Calculated properties

We ran r2SCAN meta-GGA on Te on the W site (TeW) in wolframite-type MgWO4 (1 in 4) and found that its lattice constant a is 4.681 Å, its lattice constant b is 5.662 Å, its lattice constant c is 4.957 Å, its mean distance from the doped site to its 6 nearest neighbours is 1.938 Å and its change in volume per atom is 0.035 %.

We ran PET-MAD-S 1.6 (machine-learned potential) on Ga on the Ge site (GaGe) in Ag2HgGeSSe3 (space group Cm) (1 in 4) and found that its substitution energy is -0.74 eV.

When SrLaO4 (space group Cm) is calculated with DFT (PBEsol), the density of states within about 0.2 eV of the Fermi level is 1.115 states/eV per atom.

We ran DFT (PBEsol) on O on the N site (ON) (site 3 of 3) in Ti8Al2CN5 (space group P-3m1) (20% O) and found that its density of states within about 0.4 eV of the Fermi level is 0.382 states/eV per atom.

When La4Al3O10 (space group I4/mmm) is calculated with DFT (PBEsol), the bulk modulus is 193 GPa.

When YbPdIr (space group Imma) is calculated with DFT (PBEsol) (remark: doubtful: two programs disagree under PBEsol), the energy of formation is -0.59 eV per atom.

We ran DFT (PBEsol) on Re on the W site (ReW) in WAl5 (space group P6322) (12.5% Re) and found that its density of states within about 0.4 eV of the Fermi level is 0.204 states/eV per atom.

When Li2CaMgBr6 (space group R3) is calculated with OFR2, the mean electron mass is 0.36 electron masses.

We ran rMS-RPBEl on Cu on the Co site (CuCo) in TiIrCo4 (space group F-43m) (1 in 16) (remark: doubtful) and found that its density of states within about 0.4 eV of the Fermi level is 0.997 states/eV per atom, its spin polarisation near the Fermi level is -49.17 %, its net spin moment of the cell is 23.36 μB and its largest spin moment on one atom is 1.699 μB.

When SrMgGa (space group Pnma) is calculated with HSE06 hybrid DFT, the computed band gap is 0.00 eV.

When a neutral Pt monovacancy (VPt) (9-fold site) in Pt3Sn2 (space group Cmcm) (30-atom cell) is calculated with r2SCAN+D3(BJ)-ATM, the density of states within about 0.4 eV of the Fermi level is 0.358 states/eV per atom.

When BaAu2SnSe3S (space group P1) is calculated with DFT (PBEsol), the volume is 27.5 Å³ per atom.

We ran EAM (force field) on TaTiWMo5 (space group P42/mmc) and found that its bulk modulus is 245 GPa.

When a (11-20) slab of Hf4C3 (space group R-3m) (8.2 Å film) is calculated with MS-B86bl, the density of states within about 0.2 eV of the Fermi level is 0.457 states/eV per atom.

We ran r2SCAN meta-GGA on Pb on the W site (PbW) (site 2 of 2) in monoclinic WO3 (space group P21/c) (1 in 8) (remark: doubtful) and found that its net spin moment of the cell is 2 μB.

We ran DFT (PBEsol) on a neutral Ca monovacancy (VCa) in Ca2Pt3AgGe4 (space group P-4m2) (30-atom cell, from the pure elements) and found that its defect formation energy is 3.51 eV.

When NiAg5Au2In16 (space group I222) is calculated with HSE06 hybrid DFT, the density of states within about 0.4 eV of the Fermi level is 0.333 states/eV per atom and the energy of mixing from Ag3AuIn8 and Ni3AuIn8 in the Ibam structure is 7.445 meV/atom.

We ran r2SCAN+D3(BJ) on Si on the As site (SiAs) in SrZrAs2O8 (space group C2/m) (1 in 6) and found that its net spin moment of the cell is 1 μB and its largest spin moment on one atom is 0.651 μB.

We ran r2SCAN+SOC on a (100) slab of La2NBi (space group P4/nmm) (11.9 Å film) and found that its density of states within about 0.2 eV of the Fermi level is 0.184 states/eV per atom.

When the (010) surface of Zr2NiS4 (space group Cm) (3.6 Å film) is calculated with DFT-LDA (remark: doubtful: it includes the strain energy of another functional's geometry), the surface energy is 1.00 J/m².

When Bi on the Nb site (BiNb) in Nb2C (space group P-3m1) (1 in 18) is calculated with DFT-LDA, the density of states within about 0.4 eV of the Fermi level is 0.452 states/eV per atom.

When the (100) surface of CdSn2Te3 (space group I4/mmm) (4.4 Å film) is calculated with HSE06 hybrid DFT (remark: doubtful: this k-mesh is coarse for a metal), the ionization potential is 5.24 eV.

When a (100) slab of ZrNbSb (space group Pnma) (11.0 Å film) is calculated with r2SCAN meta-GGA, the work function is 3.02 eV.

We ran r2SCAN+rVV10 on a neutral Te-on-Co antisite defect (TeCo) (next to 2 Br and 4 Te) in Co2Te2ClBr (space group Pmm2) (24-atom cell) and found that its spin polarisation near the Fermi level is -7.92 % and its largest spin moment on one atom is 0.491 μB.

We ran r2SCAN+D3(BJ) on a (010) slab of Sc2S3 (space group C2/c) (10.8 Å film) and found that its ionization potential is 6.11 eV.

When CoRh3As4S4 (space group R3) is calculated with HSE06 hybrid DFT, the energy of formation is -0.77 eV per atom.

When Li2SrO2 (space group P-3m1) is calculated with DFT-LDA, the volume is 11.5 Å³ per atom.

We ran PBEsol+DMFT on a neutral S monovacancy (VS) in eldfellite (NaFeS2O8) (36-atom cell) (remark: not the ground state) and found that its largest lasting moment of a d shell in the paramagnet is 4.707 μB and its largest instantaneous moment of a d shell is 4.736 μB.

When a (100)-oriented slab of AgNiO2 (about 10 Å thick (on the ordered crystal's own axes), with S for the outermost O) is calculated with HISS, the net moment is 0.25 μB per atom.

When Sn on the Al site (SnAl) in Hf2Ni4ZnAl (space group P-3m1) (1 in 4) is calculated with DFT (PBEsol), the density of states within about 0.4 eV of the Fermi level is 0.600 states/eV per atom.

When a neutral Ra monovacancy (VRa) in Ra2MnF6 (space group P-3m1) (27-atom cell) is calculated with PBEsol+SOC (remark: doubtful: the cell's symmetry or starting geometry may have kept it from a lower structure), the largest spin moment on one atom is 3.940 μB.

When a (110) slab of Fe2PtPd (space group P4/mmm) (5.7 Å film) is calculated with PET-OMat-S (machine-learned potential), the surface energy is 2.02 J/m².